First-principles data

At the RPBE on rescaled r2SCAN geometries level, (111) cleavage through a layer of substitutional Bi on Ir sites in iridium [Fm-3m, no. 225] (3.91 Bi per nm² or 1 per 4 primitive cells of the plane, neutral cell, cut between atomic planes 2.22 Å apart) (remark: the same calculation in r2SCAN missed its lab check) shows a change in relaxed work of separation per Bi atom (bulk-to-surface segregation energy, negative if embrittling) of -3.41 eV and a relative change in relaxed work of separation with respect to the pure crystal of -50.3 %.